First-principles data

crystal; symmetry; method; remark; E_form [eV/atom]
Cu3RhTi4; P4mm, #99; MACE-MPA-0 (machine-learned potential); -; -0.3
ordered Cs0.5Li0.5CuBr2; I222, #23; PBEsol+SOC; doubtful: it includes the strain energy of another functional's geometry; -1.0
ordered Al1.75In0.25O3; Pm, #6; r²SCAN; -; -2.9
MoRuZr; I4mm, #107; SOGGA; -; -0.1
ordered Rb0.5Cs0.25K0.25AgSe; C2/m, #12; PET-OMat-S (machine-learned potential); -; -0.7
K3RbF8; Immm; PBEsol; -; -1.7
C2Pd; Pa-3, #205; SevenNet-l3i5 (machine-learned potential); -; 1.0
CdIn2S4; I4/m, #87; PBEsol; -; -0.5
O3SbSr; R-3, #148; BLYP; doubtful: it includes the strain energy of another functional's geometry; -2.0
LuYZr; P3m1, #156; r²SCAN; -; 0.1
MgTaRh2; P4/mmm; HSE06; doubtful: it relaxed to a cell whose proportions differ from the given one's by over 8%; -0.7
FePrSi; P4/nmm, #129; PBEsol; -; -0.6